[transition-state theory on HSE06-D3(BJ)//r2SCAN+rVV10] a-Si3N4 with an areal density of 4.3 per nm² for NH2 and 4.3 per nm² for NH, reaction [C5H7O2]* + Mo(cht)(CO)3 → [C5H7O2]Mo(cht)(CO)2* + CO (Mo(cht)(CO)3 = tricarbonyl(cycloheptatriene)molybdenum) at a full inhibitor layer of acetylacetone (enol) (bound by Hacac + NH2* → C5H7O2* + NH3; 3.4 per nm²), 1.16 nm² cell, gas at 10 Pa (remark: not checked against measurements; an unconfirmed saddle; its edge-sharing tetrahedra may be unusually reactive; one patch of a glass that a learned potential made; the slab has a lower form; with estimated vibrations): Arrhenius activation energy at 250 °C, relative to the adsorbed state = 1.44 eV, log10 of the first-order rate constant for reaction of the adsorbed species, in s⁻¹, at 250 °C = -0.7, base-10 logarithm of the reverse rate coefficient in s⁻¹ at 250 °C = 8.3, lg of the reactive collision probability at the surface at 250 °C = -13.4
[transition-state theory on HSE06-D3(BJ)//r2SCAN+rVV10] a-Al2O3 with a surface OH coverage of 7.2 per nm², reaction O-[C3H9Si]* + MoCp2H2 → O-MoH(C5H5)2* + [C3H9Si]H (MoCp2H2 = bis(cyclopentadienyl)dihydridomolybdenum) at a full inhibitor layer of (dimethylamino)trimethylsilane (bound by SiMe3(NMe2) + H* → SiC3H9* + C2H7N; 2.7 per nm²), 1.11 nm² cell, gas at 10 Pa (remark: not checked against measurements; from a constrained structure, not a true saddle; one patch of a glass that a learned potential made; the slab has a lower form; with estimated vibrations): Arrhenius activation energy at 250 °C, relative to the adsorbed state = 3.58 eV, log10 of the first-order rate constant for reaction of the adsorbed species, in s⁻¹, at 250 °C = -22.3, base-10 logarithm of the reverse rate coefficient in s⁻¹ at 250 °C = -4.1, lg of the reactive collision probability at the surface at 250 °C = -33.3
[transition-state theory on ωB97M-V//r2SCAN+rVV10] methylated a-SiO2 representing SiOCH, with surface densities of 2.8 nm⁻² for Si-CH3 and 1.4 nm⁻² for OH, reaction Mo(cht)(CO)3 → Mo(cht)(CO)2* + CO (Mo(cht)(CO)3 = tricarbonyl(cycloheptatriene)molybdenum), 1.45 nm² cell, gas at 10 Pa (remark: r2SCAN+rVV10 missed its lab check on sticking probabilities; one patch of a glass that a learned potential made; the slab may have a lower form; with estimated vibrations): Arrhenius activation energy at 250 °C, relative to the adsorbed state = 1.58 eV, log10 of the first-order rate constant for reaction of the adsorbed species, in s⁻¹, at 250 °C = -2.0, base-10 logarithm of the reverse rate coefficient in s⁻¹ at 250 °C = 9.6, lg of the reactive collision probability at the surface at 250 °C = -13.4
[transition-state theory on optB88-vdW//r2SCAN+rVV10] pristine Ru(0001), reaction TiBr4 → TiBr3* + Br*, 1.01 nm² cell, gas at 10 Pa (remark: r2SCAN+rVV10 missed its lab check on sticking probabilities; a higher saddle may lie on the way; other bonds change too; the adsorbed molecule has a nearly broken bond): Arrhenius activation energy at 250 °C, relative to the adsorbed state = 0.05 eV, log10 of the first-order rate constant for reaction of the adsorbed species, in s⁻¹, at 250 °C = 12.1, log10 of the one-way (forward) rate per site in s⁻¹ at 250 °C, with no reverse reaction = 4.1
[transition-state theory on rev-vdW-DF2//r2SCAN+rVV10] pristine Cu(111), reaction Ru(tmm)(CO)3 → Ru(tmm)(CO)2* + CO* (Ru(tmm)(CO)3 = tricarbonyl(trimethylenemethane)ruthenium) at a full inhibitor layer of iodoethane (bound by EtI → C2H5* + I*; 2.7 per nm²), 1.48 nm² cell, gas at 10 Pa (remark: not checked against measurements; from a constrained structure, not a true saddle; with estimated vibrations): Arrhenius activation energy at 250 °C, relative to the adsorbed state = 1.38 eV, log10 of the first-order rate constant for reaction of the adsorbed species, in s⁻¹, at 250 °C = -0.2, base-10 logarithm of the reverse rate coefficient in s⁻¹ at 250 °C = 4.8, log10 of the one-way (forward) rate per site in s⁻¹ at 250 °C, with no reverse reaction = -11.3
[transition-state theory on HSE06-D3(BJ)//r2SCAN+rVV10] amorphous HfO2 with 6.7 OH per nm², reaction O-[C3H9Si]* + HfCpCl3 → O-Hf(C5H5)Cl2* + [C3H9Si]Cl (HfCpCl3 = trichloro(cyclopentadienyl)hafnium) at a full inhibitor layer of (dimethylamino)trimethylsilane (bound by SiMe3(NMe2) + H* → SiC3H9* + C2H7N; 2.5 per nm²), 1.19 nm² cell, gas at 10 Pa (remark: not checked against measurements; from a constrained structure, not a true saddle; one patch of a glass that a learned potential made; the products lie above the transition state; with estimated vibrations): Arrhenius activation energy at 250 °C, relative to the adsorbed state = 0.60 eV, log10 of the first-order rate constant for reaction of the adsorbed species, in s⁻¹, at 250 °C = 6.2, lg of the reactive collision probability at the surface at 250 °C = -3.8
[transition-state theory on r2SCAN+rVV10] pristine W(110), reaction Ru(tmm)(CO)3 → Ru(tmm)(CO)2* + CO* (Ru(tmm)(CO)3 = tricarbonyl(trimethylenemethane)ruthenium) at a full inhibitor layer of butanethiol (bound by BuSH → C4H9* + S* + ½ H2; 2.7 per nm²), less one molecule per cell,, 1.48 nm² cell, gas at 10 Pa (remark: not checked against measurements; an unconfirmed saddle; the inhibitors move aside, over an unknown barrier; with estimated vibrations): Arrhenius activation energy at 250 °C, relative to the adsorbed state = 1.20 eV, log₁₀ of the Arrhenius prefactor for the surface reaction starting from the adsorbed state, in s⁻¹, at 250 °C = 13.1, log10 of the first-order rate constant for reaction of the adsorbed species, in s⁻¹, at 250 °C = 1.5, base-10 logarithm of the reverse rate coefficient in s⁻¹ at 250 °C = 5.4, log10 of the one-way (forward) rate per site in s⁻¹ at 250 °C, with no reverse reaction = 1.5
[transition-state theory on r2SCAN+rVV10] a-TiO2 with a surface OH coverage of 4.1 per nm², reaction O-H* + HfCl4 → O-HfCl3* + HCl at a full inhibitor layer of aniline (bound by aniline + OH* → C6H6N* + H2O; 2.7 per nm²), less one molecule per cell,, 1.46 nm² cell, gas at 10 Pa (remark: not checked against measurements; one patch of a glass that a learned potential made; with estimated vibrations): Arrhenius activation energy at 250 °C, relative to the adsorbed state = 0.87 eV, log₁₀ of the Arrhenius prefactor for the surface reaction starting from the adsorbed state, in s⁻¹, at 250 °C = 13.1, log10 of the first-order rate constant for reaction of the adsorbed species, in s⁻¹, at 250 °C = 4.7, base-10 logarithm of the reverse rate coefficient in s⁻¹ at 250 °C = 12.8, Arrhenius activation energy for product desorption into the gas phase at 250 °C = 0.32 eV, log10(A_des / s⁻¹) for the gaseous product at 250 °C = 15.8